DFT results

r2SCAN ΔSCF on r2SCAN+rVV10 geometries gives a surface Cu atom (bonded to 9 Cu, and to O of the adsorbate; 0.1 Å above the adsorbate-free surface's top heavy atom) beside intact adsorbed HCOOH on uncovered (111) face of copper (adsorbed at an areal density of 1.14/nm²) a Cu 2p3/2 binding energy (referenced to the Fermi level, calibrated to one measured line) of 932.45 eV, a XPS chemical shift of Cu 2p3/2 from the substrate component of -0.35 eV, a Cu 2p3/2 BE shift from the substrate line (initial-state part only) of -0.31 eV and a relaxation contribution to the Cu 2p3/2 chemical shift with respect to the substrate peak of -0.04 eV.